Calculated properties

We ran r²SCAN+U on cubic Tl2ZnVF6 (Fm-3m) and found that its density of states effective mass for electrons is 0.66 mₑ, its CB effective density of states at 300 K is 1.3e+19 per cm³, its energy distance to the next-lowest conduction band with the same spin orientation is 1.45 eV, its exchange splitting between the conduction band minima of the two spin channels is 0.15 eV, its hole DOS effective mass is 35 mₑ and its 300 K effective density of valence-band states NV is 5.1e+21 per cm³. We ran r2SCAN on monoclinic Sr2TiO(PO4)2 (Cc) and found that its bulk elastic modulus is 106 GPa. When Rb4AgF5 (I4) is calculated with r²SCAN shifted to the HSE06 gap, the refractive index in the long-wavelength limit is 1.49, the ε∞ is 2.22, the refractive index at 589 nm is 1.50, the static electronic birefringence is 0.003, the refractive-index anisotropy at 589 nm is 0.004 and the Abbe number Vd is 71. When orthorhombic Ba4MgTa10O30 (Imm2) is calculated with r2SCAN, the mass per unit volume is 7.86 g/cm3.